formula	case	method	remark	initial-state contribution to the Ga 1s binding energy shift from the average over Ga atoms in the defect-free film [eV]	Ga 1s binding energy shift without final-state effects, relative to the same atom in the absence of the defect [eV]
low-density amorphous InGaZnO4 (5.53 g/cm³)	Ga atom (bonded to 4 O; 2.92 Å from the defect) at an O vacancy (charge 0; the missing O was bonded to 2 In and 1 Ga; nearest metals Ga at 1.8 Å, In at 1.8 Å, In at 2.7 Å, Ga at 2.9 Å and Zn at 3.3 Å)	DFT-r2SCAN	not checked against measurements; a learned potential made the glass; with the core hole its sign may differ	-0.01	0.13